Simulation summary

Compound	Symmetry	System	Functional	Remark	Result
wurtzite Al₀.₆₇Sc₀.₃₃N alloyed with Ga at 16.7% of the cation sites	-	(0001) thin film, in-plane biaxial strain +1%, one Al₂₄Sc₁₆Ga₈N₄₈ quasirandom supercell, homogeneous ferroelectric switching along the path through the planar h-BN-like configuration	PBEsol	not checked against measurements	switching barrier 172.2 meV per formula unit; energy of the reversed state relative to the start, with the dopants left in place 2.3 meV per formula unit
Mo adatom on Ti(0001)	-	-	PBEsol	the same calculation in r2SCAN+rVV10 missed its lab check on barriers; the search for paths was incomplete; a saddle lies slightly off the traced path; the program warned about an electronic state; functionals disagree on its spin	barrier for exchange with a surface atom 0.633 eV
clean GaAs(110)	-	reaction Al(CH3)3(g) → Al(CH3)2* + CH3* (dissociative adsorption; Al(CH3)2 goes to the As atom and CH3 to the Ga atom) at two bonded surface atoms (bare Ga and bare As), 1.35 nm² cell	ωB97M-V//r2SCAN+rVV10	r2SCAN+rVV10 missed its lab check on barriers	activation barrier (from the adsorbed state) 0.19 eV; transition-state energy (relative to the separated reactants) -1.03 eV; reverse barrier 0.37 eV
TaN	P-6m2	WC-type structure, in uniaxial strain normal to (10-10), lateral lattice held	r2SCAN	-	volume change (at 1.2% tensile strain) 1.2 %; volume change (at 3% tensile strain) 3.0 %; volume change (at 6% tensile strain) 6.0 %; volume change (at 9% tensile strain) 9.0 %; volume change (at 12% tensile strain) 12.0 %; volume change (at 15% tensile strain) 15.0 %